Relaxed structures from a DFT study of these cases:
- a layer of atomic N on the Si-terminated NbSi2(10-12) surface; 4.9 N atoms/nm²
- subsurface interstitial N under the Si-terminated NbSi2(10-12) surface
- inward diffusion of N at the Si-terminated NbSi2(10-12) surface
- outward diffusion of N at the Si-terminated NbSi2(10-12) surface
- the transition state for diffusion of N into the Si-terminated NbSi2(10-12) surface

They can include metastable forms, forms that only their symmetry keeps from distorting, and reference structures, such as a clean host or a free molecule. Many lattices were held, and may come from another functional. Learned potentials proposed many of the starting structures, and made any amorphous part.

A slab (5 N, 24 Nb and 52 Si atoms), relaxed in rev-vdW-DF2 with the first 24 atoms held:
81
Lattice="9.6135 0 0 0 10.6258 0 0 0 23.9" pbc="T T F"
Si 1.15 6.619 5.537
Si 5.957 6.619 5.537
Si 3.553 10.208 5.5
Si 8.36 10.208 5.5
Si 2.403 2.51 5.987
Si 7.21 2.51 5.987
Si 3.657 5.579 6.362
Si 8.464 5.579 6.362
Nb 1.202 9.098 6.381
Nb 6.008 9.098 6.381
Nb 0 1.47 6.812
Nb 4.807 1.47 6.812
Nb 1.202 4.468 7.243
Nb 6.008 4.468 7.243
Si 3.657 7.987 7.262
Si 8.464 7.987 7.262
Si 2.403 0.43 7.637
Si 7.21 0.43 7.637
Si 3.553 3.358 8.124
Si 8.36 3.358 8.124
Si 1.15 6.947 8.087
Si 5.957 6.947 8.087
Si 0 9.874 8.573
Si 4.807 9.874 8.573
Si 1.255 2.303 8.93
Si 6.064 2.305 8.923
Nb 3.592 5.838 8.973
Nb 8.4 5.834 8.981
Nb 2.392 8.824 9.414
Nb 7.197 8.826 9.418
Nb 3.611 1.201 9.845
Nb 8.412 1.2 9.835
Si 1.246 4.718 9.818
Si 6.051 4.718 9.82
Si 4.803 7.802 10.231
Si 9.609 7.809 10.219
Si 1.136 0.093 10.709
Si 5.952 0.095 10.712
Si 3.549 3.68 10.673
Si 8.358 3.685 10.67
Si 2.388 6.631 11.144
Si 7.18 6.633 11.145
Nb 6 2.583 11.536
Nb 1.189 2.579 11.562
Si 3.66 9.682 11.562
Si 8.471 9.698 11.558
Nb 9.599 5.606 11.942
Nb 4.793 5.582 11.968
Si 8.423 1.484 12.445
Nb 1.198 8.572 12.421
Nb 5.999 8.564 12.431
Si 3.629 1.488 12.451
Si 2.386 4.585 12.748
Si 7.198 4.567 12.777
Si 1.158 0.412 13.274
Si 5.953 0.43 13.276
Si 3.561 7.463 13.291
Si 8.356 7.461 13.269
Si 4.857 3.399 13.706
Si 9.564 3.363 13.709
Si 1.217 6.386 14.151
Si 6.027 6.395 14.185
Nb 8.358 9.905 14.202
Nb 3.561 9.98 14.186
Nb 7.228 2.425 14.628
Nb 2.421 2.36 14.699
Nb 3.58 5.252 14.94
Nb 8.402 5.291 14.946
Si 0.952 8.754 15.072
Si 5.741 8.822 15.12
Si 0.015 1.251 15.294
N 3.633 1.103 15.51
Si 5.341 0.867 15.648
Si 8.454 7.736 15.869
Si 3.632 7.75 15.856
N 2.434 9.017 15.89
N 7.287 9.032 15.878
Si 0.981 4.641 16.044
Si 5.816 4.569 16.021
N 7.355 3.832 16.105
N 2.487 3.876 16.098

A slab (5 N, 24 Nb and 52 Si atoms), relaxed in rev-vdW-DF2 with the first 24 atoms held:
81
Lattice="9.6135 0 0 0 10.6258 0 0 0 23.9" pbc="T T F"
Si 1.15 6.619 5.537
Si 5.957 6.619 5.537
Si 3.553 10.208 5.5
Si 8.36 10.208 5.5
Si 2.403 2.51 5.987
Si 7.21 2.51 5.987
Si 3.657 5.579 6.362
Si 8.464 5.579 6.362
Nb 1.202 9.098 6.381
Nb 6.008 9.098 6.381
Nb 0 1.47 6.812
Nb 4.807 1.47 6.812
Nb 1.202 4.468 7.243
Nb 6.008 4.468 7.243
Si 3.657 7.987 7.262
Si 8.464 7.987 7.262
Si 2.403 0.43 7.637
Si 7.21 0.43 7.637
Si 3.553 3.358 8.124
Si 8.36 3.358 8.124
Si 1.15 6.947 8.087
Si 5.957 6.947 8.087
Si 0 9.874 8.573
Si 4.807 9.874 8.573
Si 1.257 2.305 8.93
Si 6.065 2.307 8.924
Nb 3.593 5.838 8.979
Nb 8.402 5.837 8.976
Nb 2.391 8.827 9.412
Nb 7.197 8.826 9.418
Nb 3.608 1.2 9.84
Nb 8.415 1.201 9.837
Si 1.249 4.716 9.819
Si 6.054 4.722 9.821
Si 0.002 7.803 10.226
Si 4.803 7.797 10.223
Si 1.147 0.095 10.712
Si 5.95 0.094 10.711
Si 3.545 3.685 10.679
Si 8.354 3.688 10.665
Si 2.378 6.632 11.149
Si 7.186 6.634 11.142
Nb 6.006 2.587 11.549
Nb 1.202 2.594 11.563
Si 3.657 9.672 11.557
Si 8.463 9.678 11.561
Nb 9.6 5.593 11.95
Nb 4.793 5.592 11.962
Si 3.62 1.47 12.436
Si 8.444 1.462 12.417
Nb 1.203 8.57 12.433
Nb 6.005 8.565 12.417
Si 2.383 4.604 12.768
Si 7.192 4.577 12.753
Si 1.136 0.42 13.26
Si 5.931 0.407 13.258
Si 3.555 7.455 13.286
Si 8.365 7.454 13.293
Si 4.825 3.404 13.711
Si 9.567 3.425 13.689
Si 1.183 6.396 14.177
Si 6.038 6.406 14.197
Nb 3.562 9.959 14.191
Nb 8.37 9.985 14.187
Nb 7.232 2.311 14.534
Nb 2.445 2.373 14.672
Nb 8.371 5.314 14.925
Nb 3.567 5.224 14.975
Si 0.934 8.826 15.141
Si 5.754 8.809 15.103
N 3.679 1.117 15.463
N 8.499 1.181 15.487
Si 0.53 0.808 15.711
Si 5.346 0.83 15.708
Si 5.994 4.406 15.735
Si 3.625 7.717 15.847
Si 8.443 7.752 15.87
N 2.47 9.015 15.905
N 7.274 9.04 15.889
Si 0.843 4.478 16.022
N 2.437 3.905 16.106

A slab (5 N, 24 Nb and 52 Si atoms), relaxed in rev-vdW-DF2 with the first 24 atoms held:
81
Lattice="9.6135 0 0 0 10.6258 0 0 0 23.9" pbc="T T F"
Si 1.15 6.619 5.537
Si 5.957 6.619 5.537
Si 3.553 10.208 5.5
Si 8.36 10.208 5.5
Si 2.403 2.51 5.987
Si 7.21 2.51 5.987
Si 3.657 5.579 6.362
Si 8.464 5.579 6.362
Nb 1.202 9.098 6.381
Nb 6.008 9.098 6.381
Nb 0 1.47 6.812
Nb 4.807 1.47 6.812
Nb 1.202 4.468 7.243
Nb 6.008 4.468 7.243
Si 3.657 7.987 7.262
Si 8.464 7.987 7.262
Si 2.403 0.43 7.637
Si 7.21 0.43 7.637
Si 3.553 3.358 8.124
Si 8.36 3.358 8.124
Si 1.15 6.947 8.087
Si 5.957 6.947 8.087
Si 0 9.874 8.573
Si 4.807 9.874 8.573
Si 1.259 2.302 8.93
Si 6.07 2.306 8.927
Nb 3.592 5.835 8.977
Nb 8.398 5.835 8.981
Nb 2.393 8.825 9.415
Nb 7.196 8.823 9.413
Nb 3.614 1.204 9.841
Nb 8.416 1.202 9.843
Si 1.242 4.713 9.814
Si 6.044 4.72 9.82
Si 4.803 7.803 10.22
Si 9.61 7.802 10.226
Si 1.15 0.093 10.711
Si 5.948 0.091 10.707
Si 3.548 3.685 10.673
Si 8.351 3.68 10.676
Si 2.366 6.63 11.139
Si 7.178 6.635 11.145
Si 8.456 9.667 11.544
Nb 1.189 2.587 11.556
Nb 6.001 2.586 11.56
Si 3.652 9.674 11.555
Nb 9.595 5.585 11.942
Nb 4.789 5.599 11.965
Si 3.621 1.488 12.429
Si 8.425 1.465 12.442
Nb 1.186 8.561 12.449
Nb 6.001 8.573 12.433
Si 2.376 4.599 12.743
Si 7.191 4.601 12.747
Si 1.125 0.417 13.253
Si 5.949 0.425 13.26
Si 3.536 7.484 13.257
Si 8.358 7.451 13.277
Si 4.789 3.411 13.669
Si 9.608 3.407 13.692
Nb 8.355 9.954 14.134
Si 1.22 6.394 14.165
Si 6.005 6.433 14.205
Nb 3.595 10.002 14.166
Nb 7.282 2.341 14.733
Nb 2.45 2.367 14.671
Nb 3.569 5.255 14.948
Nb 8.382 5.282 14.944
Si 5.819 8.878 15.112
Si 1.08 8.919 15.19
N 8.553 1.064 15.435
N 3.615 1 15.502
Si 0.623 0.731 15.733
Si 5.319 0.821 15.719
Si 3.485 7.775 15.676
Si 8.583 7.788 15.798
N 7.345 9.009 15.909
Si 0.94 4.575 16.01
N 2.483 3.878 16.082
N 7.261 3.864 16.064
Si 5.808 4.743 16.104

A slab (5 N, 24 Nb and 52 Si atoms), relaxed in rev-vdW-DF2 with the first 24 atoms held:
81
Lattice="9.6135 0 0 0 10.6258 0 0 0 23.9" pbc="T T F"
Si 1.15 6.619 5.537
Si 5.957 6.619 5.537
Si 3.553 10.208 5.5
Si 8.36 10.208 5.5
Si 2.403 2.51 5.987
Si 7.21 2.51 5.987
Si 3.657 5.579 6.362
Si 8.464 5.579 6.362
Nb 1.202 9.098 6.381
Nb 6.008 9.098 6.381
Nb 0 1.47 6.812
Nb 4.807 1.47 6.812
Nb 1.202 4.468 7.243
Nb 6.008 4.468 7.243
Si 3.657 7.987 7.262
Si 8.464 7.987 7.262
Si 2.403 0.43 7.637
Si 7.21 0.43 7.637
Si 3.553 3.358 8.124
Si 8.36 3.358 8.124
Si 1.15 6.947 8.087
Si 5.957 6.947 8.087
Si 0 9.874 8.573
Si 4.807 9.874 8.573
Si 1.254 2.302 8.93
Si 6.059 2.304 8.929
Nb 3.592 5.837 8.977
Nb 8.401 5.832 8.979
Nb 2.391 8.829 9.418
Nb 7.194 8.827 9.416
Nb 3.606 1.201 9.844
Nb 8.413 1.197 9.831
Si 1.248 4.71 9.815
Si 6.054 4.718 9.824
Si 4.799 7.797 10.223
Si 9.611 7.797 10.22
Si 1.14 0.101 10.718
Si 5.953 0.105 10.708
Si 3.549 3.683 10.684
Si 8.349 3.682 10.665
Si 7.185 6.632 11.135
Si 2.386 6.621 11.153
Si 8.472 9.681 11.539
Nb 1.193 2.592 11.557
Nb 5.984 2.591 11.56
Si 3.653 9.689 11.575
Nb 0 5.587 11.946
Nb 4.809 5.584 11.981
Si 8.448 1.437 12.434
Si 3.581 1.486 12.449
Nb 1.206 8.575 12.411
Nb 6 8.567 12.411
Si 2.403 4.602 12.763
Si 7.21 4.569 12.782
Si 1.092 0.431 13.344
Si 5.948 0.41 13.257
Si 8.369 7.441 13.261
Si 3.559 7.48 13.266
Si 4.815 3.38 13.748
Si 9.501 3.369 13.654
Si 1.192 6.399 14.163
Si 6.086 6.452 14.17
Nb 8.368 9.858 14.159
Nb 3.54 9.985 14.212
Nb 7.181 2.377 14.459
Nb 2.371 2.385 14.792
Nb 3.575 5.238 14.99
Nb 8.434 5.285 14.969
Si 0.941 8.749 15.034
Si 5.74 8.856 15.094
Si 9.364 1.258 15.394
N 3.686 1.158 15.463
Si 5.385 0.905 15.618
Si 6.038 4.475 15.679
Si 8.365 7.699 15.847
Si 3.589 7.751 15.822
N 2.397 9.012 15.897
N 7.259 9.019 15.905
N 2.311 4.163 15.992
Si 0.615 3.845 16.279
N 0.856 2.108 16.384

A slab (5 N, 24 Nb and 52 Si atoms), relaxed in rev-vdW-DF2 with the first 24 atoms held:
81
Lattice="9.6135 0 0 0 10.6258 0 0 0 23.9" pbc="T T F"
Si 1.15 6.619 5.537
Si 5.957 6.619 5.537
Si 3.553 10.208 5.5
Si 8.36 10.208 5.5
Si 2.403 2.51 5.987
Si 7.21 2.51 5.987
Si 3.657 5.579 6.362
Si 8.464 5.579 6.362
Nb 1.202 9.098 6.381
Nb 6.008 9.098 6.381
Nb 0 1.47 6.812
Nb 4.807 1.47 6.812
Nb 1.202 4.468 7.243
Nb 6.008 4.468 7.243
Si 3.657 7.987 7.262
Si 8.464 7.987 7.262
Si 2.403 0.43 7.637
Si 7.21 0.43 7.637
Si 3.553 3.358 8.124
Si 8.36 3.358 8.124
Si 1.15 6.947 8.087
Si 5.957 6.947 8.087
Si 0 9.874 8.573
Si 4.807 9.874 8.573
Si 1.251 2.306 8.928
Si 6.063 2.308 8.93
Nb 3.593 5.837 8.979
Nb 8.4 5.83 8.981
Nb 2.389 8.828 9.411
Nb 7.192 8.824 9.419
Nb 3.605 1.201 9.838
Nb 8.407 1.197 9.836
Si 1.256 4.721 9.816
Si 6.049 4.721 9.829
Si 4.796 7.794 10.225
Si 9.61 7.79 10.217
Si 1.148 0.106 10.707
Si 5.955 0.095 10.717
Si 3.561 3.69 10.68
Si 8.347 3.679 10.671
Si 7.2 6.616 11.148
Si 2.411 6.627 11.175
Si 8.471 9.678 11.537
Nb 1.194 2.595 11.552
Nb 5.989 2.58 11.561
Si 3.645 9.668 11.56
Nb 0.008 5.571 11.952
Nb 4.819 5.596 12.008
Si 8.433 1.441 12.449
Si 3.619 1.488 12.424
Nb 1.203 8.575 12.398
Nb 6.024 8.571 12.405
Si 7.205 4.531 12.79
Si 2.419 4.591 12.766
Si 1.094 0.438 13.288
Si 5.901 0.4 13.29
Si 8.386 7.424 13.263
Si 3.587 7.475 13.362
Si 9.485 3.335 13.679
Si 4.822 3.368 13.766
Si 1.217 6.387 14.147
Si 6.035 6.381 14.249
Nb 8.398 9.894 14.175
Nb 3.487 9.993 14.161
Nb 7.157 2.286 14.542
Nb 2.416 2.351 14.613
Nb 8.404 5.277 14.931
Nb 3.528 5.198 15.031
Si 6.131 8.646 15.027
Si 0.942 8.714 14.989
Si 9.532 1.374 15.397
N 3.559 1.119 15.522
Si 6.01 4.407 15.728
Si 5.208 0.672 15.81
Si 8.613 7.64 15.908
N 7.527 8.969 15.945
N 2.306 9.166 15.864
N 4.853 9.451 15.878
N 2.264 4.004 15.966
Si 0.553 3.687 16.072
Si 3.606 8.068 16.119

A slab (5 N, 24 Nb and 52 Si atoms), relaxed in rev-vdW-DF2 with the first 24 atoms held:
81
Lattice="9.6135 0 0 0 10.6258 0 0 0 23.9" pbc="T T F"
Si 1.15 6.619 5.537
Si 5.957 6.619 5.537
Si 3.553 10.208 5.5
Si 8.36 10.208 5.5
Si 2.403 2.51 5.987
Si 7.21 2.51 5.987
Si 3.657 5.579 6.362
Si 8.464 5.579 6.362
Nb 1.202 9.098 6.381
Nb 6.008 9.098 6.381
Nb 0 1.47 6.812
Nb 4.807 1.47 6.812
Nb 1.202 4.468 7.243
Nb 6.008 4.468 7.243
Si 3.657 7.987 7.262
Si 8.464 7.987 7.262
Si 2.403 0.43 7.637
Si 7.21 0.43 7.637
Si 3.553 3.358 8.124
Si 8.36 3.358 8.124
Si 1.15 6.947 8.087
Si 5.957 6.947 8.087
Si 0 9.874 8.573
Si 4.807 9.874 8.573
Si 1.253 2.301 8.926
Si 6.066 2.304 8.921
Nb 3.589 5.837 8.975
Nb 8.399 5.834 8.984
Nb 2.39 8.826 9.415
Nb 7.197 8.824 9.421
Nb 3.609 1.197 9.838
Nb 8.413 1.196 9.841
Si 1.24 4.714 9.817
Si 6.047 4.719 9.818
Si 4.801 7.799 10.228
Si 9.61 7.803 10.224
Si 1.144 0.092 10.717
Si 5.954 0.094 10.714
Si 3.552 3.679 10.664
Si 8.347 3.681 10.669
Si 7.18 6.632 11.146
Si 2.379 6.624 11.152
Nb 1.194 2.576 11.547
Nb 5.991 2.584 11.53
Si 3.65 9.673 11.57
Si 8.465 9.682 11.562
Nb 4.796 5.581 11.971
Nb 9.595 5.59 11.955
Si 3.65 1.469 12.424
Nb 1.198 8.565 12.43
Nb 6.001 8.571 12.422
Si 8.425 1.456 12.468
Si 2.395 4.591 12.721
Si 7.186 4.562 12.782
Si 1.103 0.418 13.308
Si 5.948 0.426 13.282
Si 3.542 7.455 13.284
Si 8.352 7.464 13.279
Si 4.816 3.375 13.702
Si 9.524 3.364 13.658
Si 1.184 6.375 14.184
Si 6.038 6.426 14.159
Nb 8.36 9.9 14.202
Nb 3.548 9.956 14.203
Nb 2.443 2.301 14.594
Nb 7.192 2.432 14.618
Nb 3.503 5.181 14.975
Nb 8.374 5.274 14.955
Si 0.947 8.726 15.061
Si 5.729 8.806 15.109
Si 9.533 1.355 15.412
Si 5.276 0.927 15.628
N 3.551 1.052 15.558
Si 3.597 7.71 15.839
N 2.292 3.935 15.929
Si 8.388 7.724 15.882
N 2.412 8.978 15.907
N 7.254 9.039 15.898
Si 5.773 4.618 15.976
Si 0.6 3.634 16.137
N 7.297 3.869 16.109

A slab (5 N, 24 Nb and 52 Si atoms), relaxed in rev-vdW-DF2 with the first 24 atoms held:
81
Lattice="9.6135 0 0 0 10.6258 0 0 0 23.9" pbc="T T F"
Si 1.15 6.619 5.537
Si 5.957 6.619 5.537
Si 3.553 10.208 5.5
Si 8.36 10.208 5.5
Si 2.403 2.51 5.987
Si 7.21 2.51 5.987
Si 3.657 5.579 6.362
Si 8.464 5.579 6.362
Nb 1.202 9.098 6.381
Nb 6.008 9.098 6.381
Nb 0 1.47 6.812
Nb 4.807 1.47 6.812
Nb 1.202 4.468 7.243
Nb 6.008 4.468 7.243
Si 3.657 7.987 7.262
Si 8.464 7.987 7.262
Si 2.403 0.43 7.637
Si 7.21 0.43 7.637
Si 3.553 3.358 8.124
Si 8.36 3.358 8.124
Si 1.15 6.947 8.087
Si 5.957 6.947 8.087
Si 0 9.874 8.573
Si 4.807 9.874 8.573
Si 1.257 2.301 8.924
Si 6.062 2.3 8.923
Nb 3.592 5.832 8.978
Nb 8.396 5.835 8.976
Nb 2.388 8.823 9.413
Nb 7.193 8.828 9.418
Nb 3.608 1.197 9.848
Nb 8.41 1.199 9.835
Si 1.243 4.72 9.816
Si 6.054 4.716 9.824
Si 4.798 7.805 10.213
Si 9.606 7.803 10.219
Si 1.141 0.087 10.72
Si 5.947 0.087 10.749
Si 3.538 3.684 10.663
Si 8.362 3.69 10.661
Si 2.382 6.626 11.142
Si 7.184 6.635 11.138
Nb 1.191 2.578 11.546
Nb 6.02 2.576 11.548
Si 3.635 9.65 11.577
Si 8.454 9.685 11.555
Nb 9.602 5.609 11.947
Nb 4.802 5.585 11.979
Si 3.616 1.413 12.442
Si 8.455 1.449 12.43
Nb 1.196 8.559 12.431
Nb 5.984 8.569 12.416
Si 2.359 4.6 12.751
Si 7.224 4.588 12.779
Si 1.08 0.422 13.328
Si 3.55 7.453 13.283
Si 8.361 7.471 13.259
Si 5.915 0.404 13.403
Si 4.657 3.41 13.503
Si 9.514 3.365 13.677
Si 1.2 6.356 14.204
Si 6.032 6.401 14.174
Nb 8.339 9.932 14.189
Nb 3.503 9.952 14.223
Nb 7.18 2.397 14.471
Nb 2.393 2.315 14.59
Nb 3.558 5.168 15.007
Nb 8.428 5.352 14.962
Si 0.912 8.735 15.043
Si 5.695 8.705 15.065
N 5.254 3.347 15.243
Si 9.481 1.438 15.404
N 3.577 1.026 15.524
Si 5.167 1.561 15.925
Si 3.546 7.694 15.868
Si 8.339 7.772 15.866
N 2.368 8.962 15.912
N 7.19 9.073 15.865
Si 0.61 3.746 16.043
N 2.336 3.925 15.997
Si 6.095 4.782 16.026

A slab (5 N, 24 Nb and 52 Si atoms), relaxed in rev-vdW-DF2 with the first 24 atoms held:
81
Lattice="9.6135 0 0 0 10.6258 0 0 0 23.9" pbc="T T F"
Si 1.15 6.619 5.537
Si 5.957 6.619 5.537
Si 3.553 10.208 5.5
Si 8.36 10.208 5.5
Si 2.403 2.51 5.987
Si 7.21 2.51 5.987
Si 3.657 5.579 6.362
Si 8.464 5.579 6.362
Nb 1.202 9.098 6.381
Nb 6.008 9.098 6.381
Nb 0 1.47 6.812
Nb 4.807 1.47 6.812
Nb 1.202 4.468 7.243
Nb 6.008 4.468 7.243
Si 3.657 7.987 7.262
Si 8.464 7.987 7.262
Si 2.403 0.43 7.637
Si 7.21 0.43 7.637
Si 3.553 3.358 8.124
Si 8.36 3.358 8.124
Si 1.15 6.947 8.087
Si 5.957 6.947 8.087
Si 0 9.874 8.573
Si 4.807 9.874 8.573
Si 1.258 2.301 8.916
Si 6.063 2.306 8.923
Nb 3.592 5.841 8.983
Nb 8.4 5.835 8.981
Nb 2.394 8.829 9.418
Nb 7.195 8.829 9.422
Nb 3.608 1.196 9.846
Nb 8.411 1.197 9.835
Si 1.249 4.714 9.816
Si 6.042 4.725 9.82
Si 4.805 7.804 10.238
Si 9.611 7.807 10.221
Si 8.33 3.69 10.639
Si 1.137 0.079 10.72
Si 5.95 0.096 10.715
Si 3.551 3.684 10.668
Si 7.174 6.641 11.137
Si 2.386 6.627 11.158
Nb 1.23 2.558 11.529
Nb 5.987 2.59 11.549
Si 3.653 9.673 11.584
Si 8.466 9.668 11.56
Nb 9.597 5.61 11.94
Nb 4.793 5.58 11.983
Si 8.425 1.426 12.426
Si 3.626 1.461 12.439
Nb 1.192 8.569 12.434
Nb 6 8.57 12.448
Si 2.391 4.577 12.759
Si 7.168 4.58 12.758
Si 1.118 0.428 13.347
Si 5.953 0.429 13.274
Si 3.538 7.453 13.296
Si 8.357 7.455 13.295
Si 9.45 3.448 13.367
Si 4.814 3.364 13.752
Si 1.192 6.412 14.163
Si 6.083 6.436 14.176
Nb 8.377 9.92 14.201
Nb 3.565 9.978 14.213
Nb 7.234 2.416 14.502
Nb 2.427 2.317 14.666
Nb 8.362 5.264 14.925
Nb 3.449 5.156 15.027
N 9.274 3.173 15.118
Si 0.935 8.727 15.091
Si 5.747 8.866 15.164
N 3.696 1.164 15.49
Si 0.008 1.26 15.562
Si 5.405 0.886 15.657
Si 5.941 4.474 15.706
Si 3.605 7.725 15.833
Si 8.412 7.687 15.854
N 2.422 9.008 15.901
N 7.302 9.019 15.913
N 2.231 3.927 15.989
Si 0.711 3.444 16.736

A slab (5 N, 24 Nb and 52 Si atoms), relaxed in rev-vdW-DF2 with the first 24 atoms held:
81
Lattice="9.6135 0 0 0 10.6258 0 0 0 23.9" pbc="T T F"
Si 1.15 6.619 5.537
Si 5.957 6.619 5.537
Si 3.553 10.208 5.5
Si 8.36 10.208 5.5
Si 2.403 2.51 5.987
Si 7.21 2.51 5.987
Si 3.657 5.579 6.362
Si 8.464 5.579 6.362
Nb 1.202 9.098 6.381
Nb 6.008 9.098 6.381
Nb 0 1.47 6.812
Nb 4.807 1.47 6.812
Nb 1.202 4.468 7.243
Nb 6.008 4.468 7.243
Si 3.657 7.987 7.262
Si 8.464 7.987 7.262
Si 2.403 0.43 7.637
Si 7.21 0.43 7.637
Si 3.553 3.358 8.124
Si 8.36 3.358 8.124
Si 1.15 6.947 8.087
Si 5.957 6.947 8.087
Si 0 9.874 8.573
Si 4.807 9.874 8.573
Si 1.251 2.296 8.924
Si 6.058 2.305 8.926
Nb 3.599 5.834 8.974
Nb 8.399 5.831 8.975
Nb 2.392 8.812 9.429
Nb 7.197 8.83 9.419
Nb 8.411 1.197 9.838
Si 1.244 4.711 9.81
Si 6.056 4.722 9.817
Nb 3.598 1.193 9.851
Si 4.804 7.803 10.232
Si 9.603 7.79 10.205
Si 1.14 0.085 10.733
Si 5.945 0.096 10.722
Si 3.547 3.676 10.68
Si 8.347 3.69 10.666
Si 2.396 6.595 11.145
Si 7.187 6.635 11.143
Nb 1.193 2.582 11.546
Nb 5.981 2.595 11.542
Si 3.646 9.682 11.593
Si 8.471 9.688 11.561
Nb 0.004 5.605 11.945
Nb 4.809 5.573 11.962
Si 8.41 1.457 12.441
Nb 1.211 8.518 12.396
Nb 6.001 8.578 12.432
Si 3.615 1.461 12.462
Si 2.396 4.589 12.768
Si 7.194 4.564 12.773
Si 5.94 0.418 13.295
Si 3.576 7.414 13.305
Si 8.372 7.456 13.291
Si 0.965 0.783 13.42
Si 4.821 3.362 13.73
Si 9.498 3.394 13.693
N 1.155 9.792 14.063
Si 1.161 6.363 14.22
Si 6.067 6.444 14.17
Nb 8.508 9.924 14.207
Nb 3.529 9.937 14.261
Nb 7.16 2.388 14.507
Nb 2.436 2.394 14.717
Nb 8.381 5.324 14.934
Nb 3.549 5.164 15.015
Si 5.783 8.825 15.113
Si 1.086 8.553 15.324
Si 5.273 0.958 15.617
N 3.54 1.062 15.593
Si 9.464 1.568 15.561
Si 5.998 4.477 15.689
N 7.356 9.094 15.82
Si 3.804 7.6 15.906
Si 8.472 7.746 15.901
N 2.303 4.033 16.048
N 2.618 8.847 16.031
Si 0.578 3.842 16.101

A slab (5 N, 24 Nb and 52 Si atoms), relaxed in rev-vdW-DF2 with the first 24 atoms held:
81
Lattice="9.6135 0 0 0 10.6258 0 0 0 23.9" pbc="T T F"
Si 1.15 6.619 5.537
Si 5.957 6.619 5.537
Si 3.553 10.208 5.5
Si 8.36 10.208 5.5
Si 2.403 2.51 5.987
Si 7.21 2.51 5.987
Si 3.657 5.579 6.362
Si 8.464 5.579 6.362
Nb 1.202 9.098 6.381
Nb 6.008 9.098 6.381
Nb 0 1.47 6.812
Nb 4.807 1.47 6.812
Nb 1.202 4.468 7.243
Nb 6.008 4.468 7.243
Si 3.657 7.987 7.262
Si 8.464 7.987 7.262
Si 2.403 0.43 7.637
Si 7.21 0.43 7.637
Si 3.553 3.358 8.124
Si 8.36 3.358 8.124
Si 1.15 6.947 8.087
Si 5.957 6.947 8.087
Si 0 9.874 8.573
Si 4.807 9.874 8.573
Si 1.247 2.29 8.882
Si 6.063 2.306 8.929
Nb 3.602 5.842 8.979
Nb 8.4 5.84 8.986
Nb 2.395 8.824 9.413
Nb 7.195 8.823 9.422
Nb 3.592 1.196 9.839
Nb 8.419 1.198 9.83
Si 1.263 4.708 9.824
Si 6.058 4.719 9.827
Si 4.808 7.809 10.231
Si 9.608 7.808 10.239
Si 1.13 0.053 10.701
Si 5.959 0.116 10.711
Si 3.542 3.698 10.684
Si 8.333 3.687 10.676
Si 2.374 6.657 11.124
Si 7.206 6.629 11.166
Nb 1.204 2.494 11.44
Nb 5.984 2.616 11.561
Si 3.648 9.701 11.577
Si 8.455 9.694 11.559
Nb 0.037 5.555 12.041
Nb 4.815 5.599 11.996
Si 3.642 1.495 12.434
Nb 1.19 8.583 12.441
Nb 5.997 8.585 12.425
Si 8.466 1.476 12.458
Si 7.208 4.563 12.83
Si 2.492 4.946 12.9
N 1.222 3.774 13.055
Si 1.054 0.441 13.337
Si 5.915 0.437 13.277
Si 3.566 7.518 13.3
Si 8.36 7.479 13.301
Si 4.79 3.394 13.751
Si 9.396 3.404 13.947
Si 6.061 6.476 14.218
Nb 8.34 9.938 14.188
Nb 3.536 10.005 14.226
Si 1.142 6.504 14.313
Nb 7.154 2.368 14.503
Nb 2.378 2.333 14.634
Nb 8.352 5.39 15.043
Nb 3.551 5.25 15.149
Si 0.927 8.825 15.07
Si 5.714 8.85 15.092
Si 9.53 1.425 15.471
Si 5.289 0.996 15.626
N 3.58 1.194 15.582
Si 5.984 4.464 15.736
Si 3.525 7.773 15.87
Si 8.341 7.813 15.907
N 2.395 9.091 15.922
N 7.211 9.118 15.919
N 2.252 4.031 15.982
Si 0.565 3.747 16.293

A slab (5 N, 24 Nb and 52 Si atoms), relaxed in rev-vdW-DF2 with the first 24 atoms held:
81
Lattice="9.6135 0 0 0 10.6258 0 0 0 23.9" pbc="T T F"
Si 1.15 6.619 5.537
Si 5.957 6.619 5.537
Si 3.553 10.208 5.5
Si 8.36 10.208 5.5
Si 2.403 2.51 5.987
Si 7.21 2.51 5.987
Si 3.657 5.579 6.362
Si 8.464 5.579 6.362
Nb 1.202 9.098 6.381
Nb 6.008 9.098 6.381
Nb 0 1.47 6.812
Nb 4.807 1.47 6.812
Nb 1.202 4.468 7.243
Nb 6.008 4.468 7.243
Si 3.657 7.987 7.262
Si 8.464 7.987 7.262
Si 2.403 0.43 7.637
Si 7.21 0.43 7.637
Si 3.553 3.358 8.124
Si 8.36 3.358 8.124
Si 1.15 6.947 8.087
Si 5.957 6.947 8.087
Si 0 9.874 8.573
Si 4.807 9.874 8.573
Si 1.252 2.302 8.935
Si 6.059 2.294 8.873
Nb 3.59 5.839 8.988
Nb 8.408 5.841 8.987
Nb 2.393 8.828 9.418
Nb 7.199 8.825 9.411
Nb 3.608 1.199 9.845
Nb 8.401 1.196 9.838
Si 1.251 4.716 9.823
Si 6.063 4.718 9.826
Si 0 7.813 10.229
Si 4.8 7.804 10.237
Si 1.146 0.109 10.719
Si 5.943 0.054 10.7
Si 3.525 3.687 10.68
Si 8.34 3.699 10.675
Si 7.171 6.646 11.133
Si 2.403 6.617 11.185
Nb 5.991 2.501 11.427
Nb 1.182 2.61 11.571
Si 3.636 9.683 11.588
Si 8.453 9.699 11.556
Nb 0.007 5.604 11.967
Nb 4.835 5.56 12.054
Si 8.447 1.476 12.438
Nb 1.194 8.584 12.433
Nb 5.986 8.58 12.432
Si 3.616 1.478 12.462
Si 2.422 4.579 12.824
Si 7.296 4.88 12.887
N 5.937 3.766 13.011
Si 5.904 0.416 13.276
Si 1.072 0.453 13.331
Si 3.53 7.471 13.319
Si 8.368 7.512 13.295
Si 9.455 3.426 13.684
Si 4.76 3.309 14.23
Si 1.186 6.434 14.186
Nb 3.511 9.99 14.238
Nb 8.341 9.96 14.195
Si 5.999 6.524 14.318
Nb 7.113 2.412 14.459
Nb 2.369 2.351 14.648
Nb 3.441 5.238 15.143
Nb 8.393 5.417 15.065
Si 0.892 8.773 15.056
Si 5.702 8.852 15.096
Si 9.433 1.449 15.442
N 3.523 1.071 15.595
Si 5.259 1.077 15.601
Si 3.527 7.781 15.889
Si 8.304 7.821 15.904
N 2.337 9.035 15.93
N 7.209 9.162 15.903
N 2.2 3.99 16.048
Si 6.025 4.675 15.971
Si 0.489 3.699 16.126
